First-principles data

GeSiC(112̄0) slab in P3m1, slab thickness = 6.6 Å by PET-OMat-S (machine-learned potential) → surface energy σ 0.97 J/m2
CoRhAl₂(110) slab in P4/mmm, slab thickness = 10.4 Å by r²SCAN+rVV10 (remark: doubtful: it includes the strain energy of another functional's geometry) → surface energy σ 2.43 J/m2
MoSiC₂(101̄0) slab in P6₃mc, slab thickness = 5.4 Å by PBEsol → surface energy σ 1.79 J/m2
TiCoNiAl(110) slab in P4mm, slab thickness = 8.4 Å by PBE → surface energy σ 1.55 J/m2